Q: What does r²SCAN give for the (110) ZrCo₄Zn surface (F-43m, cubic) (top layer ZrCo₂Zn, then 2 Co)?
A: The work function φ is 4.04 eV.

Q: What does r²SCAN give for the (100) Ti₅Mn₃ surface (P4/mmm, tetragonal) (top layer Ti₂Mn₂, then Ti₃Mn)?
A: The work function φ is 3.70 eV.

Task: estimate the r²SCAN result for the (100) ordered FeSe₁.₅S₀.₅ surface (Pm, monoclinic) (top layer Se, then Fe).
Answer: work function φ 5.41 eV

Task: estimate the r²SCAN result for the (010) CrSnO₄ surface (P2₁/c, monoclinic) (top layer O, then O and CrSn).
Answer: work function φ 6.33 eV